crystal & symmetry & method & energy of mixing from HfB2 and NbB2 in the P6/mmm structure [meV/atom] \\
\hline
HfNbB4 & Immm & SevenNet-l3i5 (machine-learned potential) & -19.54 \\